Computed values

Tl2PuBr6 in P-31m by r²SCAN+rVV10 => stiffness coefficient c11 19.9 GPa, stiffness coefficient c12 15.7 GPa, stiffness coefficient c13 4.9 GPa, stiffness coefficient c33 14.3 GPa, stiffness coefficient c44 2.3 GPa, stiffness coefficient c15 2.2 GPa
Y3RuIn5 in P-62m by DFT-r2SCAN => ⟨ε2^inter⟩ (800–2500 nm) 26
KAcRhO3 in C2/m by DFT-HSE06 => highest Rh on-site moment magnitude within atom-centered spheres 0.60 μ_B, highest O on-site moment magnitude within atom-centered spheres 0.25 μ_B
CaY3Ti4O12 in P1 by r²SCAN+U => stiffness coefficient c44 94.7 GPa, stiffness coefficient c55 82.4 GPa, stiffness coefficient c66 91.8 GPa, stiffness coefficient c14 4.0 GPa, stiffness coefficient c15 7.6 GPa, stiffness coefficient c16 -2.6 GPa